At the DFT-r2SCAN level, Bi1 Nb1 O5 Sr1 in Cm, #8 shows a volume per atom of 14.3 Å³/atom. At the r2SCAN+rVV10 level, Ho2(SO4)3 in C2 shows a volume per atom of 12.8 Å³/atom. According to DFT-PBEsol, C1 Os1 Ta1 in P3, #143 has a volume per atom of 12.3 Å³/atom. According to r2SCAN+U, Fe4 Mo3 O14 in P4₂/mnm, #136 has a volume per atom of 11.1 Å³/atom. According to r2SCAN+rVV10, LaRhAuZn in Pmma has a volume per atom of 19.7 Å³/atom. At the DFT-HSE06 level, Ge2 O6 Tc1 in Pbcn, #60 shows a volume per atom of 9.7 Å³/atom. According to r2SCAN+U, Cu1 Fe1 Li2 O4 in P2/c, #13 has a volume per atom of 9.0 Å³/atom. According to DFT-r2SCAN, Ba2VP4 in I-42d has a volume per atom of 27.2 Å³/atom. According to DFT-r2SCAN, As5 Ba2 La2 Nb1 in P2₁/m, #11 has a volume per atom of 31.1 Å³/atom. At the r2SCAN+rVV10 level, As4 Pt1 Si2 in R3̄m, #166 shows a volume per atom of 21.6 Å³/atom. At the r2SCAN+rVV10 level, Cu1 S2 Ti1 in Pm, #6 shows a volume per atom of 16.6 Å³/atom. At the r2SCAN+rVV10 level, V2Au3P3 in C2/m shows a volume per atom of 15.1 Å³/atom.